Simulation summary

Compound & Case & Theory & Remark & C_Q(¹⁷O) [MHz] \\
\hline
amorphous InGaZnO4 (cooled at 3 K/ps) & O atom (bonded to 1 In, 1 Ga and 1 Zn at 1.81 to 2.16 Å), defect-free, quenched sample 3 & LAK on r2SCAN geometries & such values missed their lab check; a learned potential made the glass & 5.06 \\